Calculated properties

crystal & space group & case & theory & electron affinity χ [eV] \\
\hline
InGaPSb & R3m & (11-20) surface, 6.4 Å film & PBEsol & 4.60 \\
K₂SiF₆ & - & film with its surfaces parallel to the (110) planes, about 12 Å thick, with H for the outermost F & PBE & 1.12 \\
corundum-type Rh₂O₃(0001) surface & - & 9.2 Å film & PBE0@PBE & 4.04 \\
Ge₃Si(100) surface & C2/m, no. 12 & 19.5 Å film, hydrogen-capped & r²SCAN & 3.61 \\